Simulation summary

Compound & Space group & Method & Result \\
\hline
Ga$_{3}$In$_{2}$Na$_{5}$O$_{10}$ & C2/m, monoclinic & r²SCAN & K$_{0}$ 122 GPa \\
V$_{2}$Si$_{2}$O$_{8}$(OH)$_{2}$·H$_{2}$O & P2$_{1}$2$_{1}$2, orthorhombic & r2SCAN+U+rVV10 & net spin moment 0.00 Bohr magnetons per atom \\